Calculated properties

Calculations on a Zn atom (neighbours O at 1.92, 1.95 and 2.01 Å; H at 1.79 Å; nearest metal Zn at 2.80 Å; 1.79 Å from the defect) at an O vacancy holding one H (charge +1; as H on metal; the missing O was bonded to 1 In, 1 Ga and 1 Zn; nearest metals Zn at 1.8 Å, In at 2.0 Å, Ga at 2.8 Å, Zn at 3.0 Å and Zn at 3.3 Å) in amorphous InGaZnO4 of low density (5.24 g/cm³) with r²SCAN (remark: not checked against measurements; a learned potential made the glass; the structure isn't a minimum in HSE06; without the cell's charged background, about 0.2 eV higher per unit of positive charge; with the core hole its sign may differ) yield an initial-state zinc 1s core-electron binding energy minus its mean value in the film without defects of 0.46 eV and an initial-state Zn 1s core-level shift (CLS) from the same atom's binding energy in the pristine structure of 0.77 eV.